Simulation summary

[r²SCAN] Cs₆Mn₂O₇ [P2₁/c]: largest spin moment on one atom = 2.620 μB
[LAK] α-Cr₂O₃ (remark: not the ground state): largest spin moment on one atom = 2.929 μB [observed: ordered moment 2.76 μB (for Cr, extrapolated to 0 K)]
[HSEsol] MoTi₂Se₆ [C2/m], on the lattice of MoSn2Se6: largest spin moment on one atom = 1.756 μB
[PBEsol] LiCrS₂ [C2/m], +1% uniaxial strain along [001], other dimensions held: largest spin moment on one atom = 2.662 μB, energy relative to the unstrained cell = 0.408 meV/atom, uniaxial stress, positive in tension = 1.065 GPa [observed: unstrained LiCrS2 (P-3m1): ordered moment 2.26 μB (for Cr, powder neutron diffraction)]